DFT results

Task: estimate the PET-OMat-S (machine-learned potential) result for Pt4Co2Ge3 (Amm2).
Answer: arithmetic mean of the Voigt and Reuss shear moduli 43.73 GPa and Young's modulus (Voigt–Reuss–Hill average) 121.2 GPa